Computed values

HISS+SOC gives tetragonal Ni6SnTa [P4/mmm, #123] a near-Fermi-level density of states (DOS, window half-width ≈ 0.2 eV) of 0.389 states/eV per atom.
PBEsol gives hexagonal HW [P6_3/mmc, #194] (-4.5% (0001) biaxial strain) a near-Fermi-level density of states (DOS, window half-width ≈ 0.2 eV) of 0.407 states/eV per atom, a mean Fermi velocity ⟨v_F⟩ of 5.046 10⁵ m/s, a strain energy E_s of 73.32 meV atom⁻¹ and an average in-plane stress (σ_xx + σ_yy)/2 (tensile > 0) of -31.96 GPa.
LDA predicts that trigonal Se2Te2TiZr [P3m1, #156] has a near-Fermi-level density of states (DOS, window half-width ≈ 0.2 eV) of 0.349 states/eV per atom.
r²SCAN+SOC predicts that orthorhombic AgCu4Pt4Ti [Pmmm, #47] has a near-Fermi-level density of states (DOS, window half-width ≈ 0.2 eV) of 0.499 states/eV per atom.